DFT results

an m-HfO2 (010) slab in vacuum (P21/c, 6 cation layers) (O → 2 F substitution, 1 per 26 Å² on each side) was studied in one-shot HSE06 on r²SCAN+rVV10 orbitals and geometries (remark: not checked against measurements; the k-mesh can miss a band edge), where its average ionization potential of the two surfaces equals 9.14 eV, its average electron affinity (EA) of the top and bottom surfaces equals 3.14 eV and its calculated VBM–CBM gap (counting any surface states) equals 6.0 eV. Within one-shot HSE06 on r²SCAN+rVV10 orbitals and geometries, a free-standing (111) film of 4 cation layers cut from polar orthorhombic (Pca21) Hf0.5Zr0.5O2 (polar axis c, Hf and Zr in alternate planes, with 4 H2O taken up on each face and 1 × (H⁺ taken off on the positive face and H⁺ added on the negative face) per 45 Å² cell) (remark: this method missed its lab check; some molecules are loosely bound and turn easily; sensitive to the arrangement of H; the k-mesh can miss a band edge) is found to have an E_vac − E_VBM(bulk) at the positive polar surface of 6.68 eV and a bulk-based ionization potential (IP) of the negative polar face of 6.07 eV. Within r²SCAN+rVV10, an m-ZrO2 (011) slab in vacuum (P21/c, 8 cation layers) (2 N substituted for 3 O, 1× per 38 Å² surface cell on each side) (remark: the same calculation in HSE06 missed its lab check; the k-mesh can miss a band edge) is found to have a mean bulk-based ionization potential (IP) of the top and bottom surfaces of 5.83 eV.